| Crystal | Space group | System | Method | Remark | Result |
|---|---|---|---|---|---|
| LiNbO3-type lithium tantalate | - | Ta-site Sr (Sr_Ta) | hybrid DFT (HSE06) | - | most positive stable charge 3 e; minimum stable charge state -3 e |
| cubic scandium(III) oxide | - | Sc-site Ir (Ir_Sc), site 8a, first coordination shell 6 × O, average site–O distance 2.12 Å | DD-RSH-CAM | - | most positive stable charge 3 e; minimum stable charge state -4 e |
| C-type dysprosium(III) oxide | - | Dy-site Re (Re_Dy), site 8a, first coordination shell 6 × O, average site–O distance 2.28 Å | r2SCAN with HSE06 band edges | - | most positive stable charge 4 e; minimum stable charge state -1 e |
| Pb2ZrTiO6 | R3m | Fe on Pb's site, on the 3a site with 9 O neighbours at a mean 2.77 Å | r2SCAN with HSE06 band edges | a lower state may be missing; this method missed its lab check | most positive stable charge 3 e |
| ferroelectric LN | R3c | O-site Se (Se_O) | r2SCAN with HSE06 band edges | a further charge may be stable | most positive stable charge 4 e; minimum stable charge state 0.00 e |
| Ta3N5 | Cmcm | Mn on Ta's site, on the 8f site with 6 N neighbours at a mean 2.09 Å | hybrid DFT (HSE06) | a further charge may be stable; this method missed its lab check | most positive stable charge 1 e |
| ordered In0.125Al0.875N | Cm | Al-site Nb (Nb_Al), alloy with ordered site occupancy, 4b crystallographic site with 4 adjacent nitrogen atoms, 1.90 Å away on average | DD-RSH-CAM | - | most positive stable charge 2 e |
| alpha-bismuth triselenide | - | Ar interstitial (Ar_i) | hybrid DFT (HSE06) | the carriers may be the host's own; a charge may not be stable; a lower state may be missing; the guest may have taken a host atom's site; a further charge may be stable; this method missed its lab check | most positive stable charge 2 e |
| rhombohedral barium titanium oxide | - | Li interstitial (Li_i) | hybrid DFT (HSE06) | a lower state may be missing; a further charge may be stable; this method missed its lab check | most positive stable charge 1 e; minimum stable charge state 0.00 e |
| ordered Mg0.75Cd0.25Te | P-43m | Mg-site Mo (Mo_Mg), ordered phase of the alloy | hybrid DFT (HSE06) | - | most positive stable charge 2 e; minimum stable charge state -1 e |
| 3R-molybdenum(IV) sulfide | R3m | Au interstitial (Au_i) | hybrid DFT (HSE06) | a lower state may be missing; this method missed its lab check | most positive stable charge 1 e; minimum stable charge state 0.00 e |
| ordered Mg0.125Zn0.875Se | F-43m | Pt interstitial (Pt_i), ordered phase of the alloy | r2SCAN with HSE06 band edges | a lower state may be missing | most positive stable charge 1 e; minimum stable charge state 0.00 e |
| ordered AlSb0.125As0.875 | F-43m | Na interstitial (Na_i), ordered phase of the alloy | hybrid DFT (HSE06) | a lower state may be missing; this method missed its lab check | most positive stable charge 1 e; minimum stable charge state 0.00 e |
| ordered Ga0.875Al0.125As | F-43m | Al-site Ca (Ca_Al), ordered phase of the alloy | hybrid DFT (HSE06) | not checked against measurements | most positive stable charge 0.00 e; minimum stable charge state -1 e |
| rhombohedral antimony tritelluride | R-3m | Sb-site Co (Co_Sb) | DD-RSH-CAM | a further charge may be stable; this method missed its lab check | most positive stable charge 0.00 e; minimum stable charge state -1 e |
| ordered Ga0.5Al0.5Sb | P-4m2 | Al-site Mo (Mo_Al), ordered phase of the alloy | r2SCAN+rVV10 with HSE06 band edges | a further charge may be stable | most positive stable charge 1 e; minimum stable charge state -1 e |
| ZnInGaO4 | R3m | interstitial Co | hybrid DFT (HSE06) | a lower state may be missing; a charge may not be stable; a further charge may be stable; this method missed its lab check | most positive stable charge 3 e |
| Al7BN8 | Cm | Al-site Be (Be_Al), alloy with ordered site occupancy, 4b crystallographic site with 4 adjacent nitrogen atoms, 1.90 Å away on average | DD-RSH-CAM | this method missed its lab check | most positive stable charge 3 e; minimum stable charge state -1 e |
| WO3 (tungstic oxide) | P2_1/c | W-site Cd (Cd_W) | r2SCAN with HSE06 band edges | the carriers may be the host's own; a charge may not be stable | most positive stable charge 4 e |
| ordered AlSb0.5As0.5 | P-4m2 | Sb-site Te (Te_Sb), ordered phase of the alloy | r2SCAN+rVV10 with HSE06 band edges | this method missed its lab check | most positive stable charge 1 e; minimum stable charge state 0.00 e |
| Bi3SbTe6 | R-3m | H interstitial (H_i), ordered phase of the alloy | DD-RSH-CAM | a lower state may be missing; this method missed its lab check | most positive stable charge 1 e; minimum stable charge state -1 e |
| B4C (boron carbide) | Cm | P interstitial (P_i) | DD-RSH-CAM | a lower state may be missing; this method missed its lab check | most positive stable charge 3 e; minimum stable charge state -3 e |
| c-indium sesquioxide | - | In-site Mg (Mg_In), substitutional on Wyckoff letter d (multiplicity 24), surrounded by 6 oxygen atoms averaging 2.19 Å away | r2SCAN with HSE06 band edges | this method missed its lab check | most positive stable charge 1 e; minimum stable charge state -1 e |
| ordered Ga0.75Al0.25P | P-43m | Al-site Be (Be_Al), ordered phase of the alloy | hybrid DFT (HSE06) | not checked against measurements | most positive stable charge 0.00 e; minimum stable charge state -1 e |
| ordered Hf0.5Zr0.5O2 | Cmmm | Zr-site Be (Be_Zr) | hybrid DFT (HSE06) | - | most positive stable charge 3 e; minimum stable charge state -2 e |
| stibnite antimony(III) sulfide | Pnma | C interstitial (C_i) | DD-RSH-CAM | a lower state may be missing; a further charge may be stable; this method missed its lab check | most positive stable charge 4 e; minimum stable charge state -2 e |
| bromellite (beryllia) | - | Cr interstitial (Cr_i) | DD-RSH-CAM | a lower state may be missing; a further charge may be stable; the carriers may be the host's own; a charge may not be stable; this method missed its lab check | most positive stable charge 4 e |
| ordered AlSb0.75As0.25 | P-43m | P interstitial (P_i), ordered phase of the alloy | DD-RSH-CAM | a lower state may be missing; the guest may have taken a host atom's site; a charge may not be stable; a further charge may be stable; this method missed its lab check | most positive stable charge 3 e |
| zinc-blende AlSb | - | Bi on the Al site | hybrid DFT (HSE06) | a charge may not be stable | most positive stable charge 2 e |
| orthorhombic Sb2Se3 | Pnma | Sc on Sb's site, on the 4c site with 5 Se neighbours at a mean 2.84 Å | DD-RSH-CAM | a charge may not be stable; a further charge may be stable | most positive stable charge 2 e; minimum stable charge state 0.00 e |
| ordered Sc0.125Al0.875N | Cm | Sc-site Au (Au_Sc), ordered phase of the alloy | r2SCAN with HSE06 band edges | the carriers may be the host's own; a charge may not be stable | most positive stable charge 2 e |
| luzonite Ga3AlAs4 | P-43m | Mg on Ga's site, an ordered alloy | DD-RSH-CAM | this method missed its lab check | most positive stable charge 0.00 e; minimum stable charge state -1 e |